DFT results

Calculations on Tl5I3Br2 (space group C2/m, no. 12) with r2SCAN + SOC yield a SOC-induced valence-band spin splitting of 0.00 meV, a linear-in-k valence-band spin-splitting parameter of 0.00 eV Å, a conduction-band spin splitting of 0.00 meV and a linear spin-splitting coefficient of the conduction band of 0.00 eV Å.

With r²SCAN, we obtain for CsCl-type IrGa a DOS at the Fermi level (SOC included) of 0.25 per eV per atom.

With r2SCAN+rVV10, we obtain for SrPtCl6 (space group R-3m, no. 166) an energy separation between the two highest valence bands of 0.00 eV.

With r²SCAN, we obtain for SrZn6Ga4 (space group P-6m2) a real part of the dielectric function at 633 nm of -19 and an ε2 at 633 nm of 31.

Calculations on LaZnAl2 (space group Pnma) with r²SCAN yield a mean imaginary dielectric constant ε₂ due to interband transitions at wavelengths of 800 to 2500 nm of 26.

Calculations on TiTa5Nb4 (space group C2/m, no. 12) with r²SCAN yield a computed Eg of 0.0 eV.

Calculations on TiTaFe2 (space group P4/mmm) with r²SCAN yield a bulk modulus of 165 GPa.

With r²SCAN, we obtain for Bi2MgAlO6 (space group P21/c, no. 14) a formation energy of -2.0 eV/atom.

With r²SCAN, we obtain for BeZnSn2As4 (space group I-42m, no. 121) a conduction-band density-of-states effective mass of 0.22 m_e, an effective density of states in the conduction band at 300 K of 2.7e+18 per cm³, an energy difference between the first and second conduction bands of 1.78 eV, a hole effective mass mh* of 0.31 m_e, a mdh* of 0.67 m_e and a NV (300 K) of 1.4e+19 per cm³.

Calculations on CsCeIn2Cl6 (space group R3, no. 146) with r2SCAN+U yield a formation energy of -1.9 eV/atom.

Calculations on Co(C10H8N2)(C2O4) (space group C2, no. 5) with r2SCAN+rVV10 yield a bulk modulus of 26 GPa.

With r2SCAN+rVV10, we obtain for C16H11F3N2O3 (space group P-1, no. 2) a formation energy of -0.3 eV/atom.